First-principles data

MgSiO3 (space group #12) by PBEsol => formation energy -2.84 eV per atom [observed: MgSiO3 (I): formation enthalpy = -1548.9 kJ/mol, or -3.2107 eV/atom (298.15 K, HF solution calorimetry)]
BaSrBe4N4 (space group I4/mcm) by r2SCAN+rVV10 => volume 12.6 Å³ per atom